[rMS-RPBEl] AsFO (P2₁): electron effective mass m* = 1.13 m_0
[LDA] AlB2-type VB2 (P6/mmm), -2.4% biaxial strain in the (0001) plane: mean density of states in a window of roughly ±0.2 eV centred on E_F = 0.398 states/eV per atom, mean Fermi speed = 5.071 10⁵ m/s, energy relative to the unstrained structure = 22.35 meV per atom, average in-plane normal stress (+ tensile, − compressive) = -20.58 GPa